DFT results

formula & symmetry & theory & result & measured \\
\hline
NaYTe$_2$ & R-3m, No. 166 & r2SCAN+rVV10 & density 4.90 g/cm³; cohesive energy 4.20 eV/atom & - \\
CaCd$_2$P$_2$ & P-3m1, No. 164 & r2SCAN+rVV10 & density 4.92 g/cm³; energy above competing phases -110 meV/atom; cohesive energy 3.12 eV/atom & density = 4.87 g/cm³ (CaAl2Si2 type, X-ray density, X-ray diffraction) \\
V14SiCH3Se28 & P3 & r2SCAN+rVV10 & density 4.67 g/cm³; energy above competing phases 55 meV/atom; cohesive energy 4.26 eV/atom; states at Fermi level 0.22 per eV per atom & - \\
Au7Al16As & Fm-3m & r2SCAN & density 7.16 g/cm³; energy above competing phases 45 meV/atom; cohesive energy 3.94 eV/atom; states at Fermi level 0.22 per eV per atom & - \\
SnAs & C2/m, No. 12 & r2SCAN+rVV10 & density 5.76 g/cm³; energy above competing phases 11 meV/atom; cohesive energy 3.35 eV/atom & - \\
KAcTe$_2$ & R-3m, No. 166 & r2SCAN+rVV10 & density 5.30 g/cm³; energy above competing phases -110 meV/atom; cohesive energy 4.19 eV/atom & - \\
ThCo$_2$ & P6/mmm, No. 191 & r2SCAN+rVV10 & density 10.47 g/cm³; energy above competing phases 48 meV/atom; cohesive energy 5.46 eV/atom; states at Fermi level 0.97 per eV per atom & - \\
Li2Cr2O7 & Fdd2 & r2SCAN+rVV10 & density 2.83 g/cm³; energy above competing phases 12 meV/atom; cohesive energy 4.78 eV/atom & - \\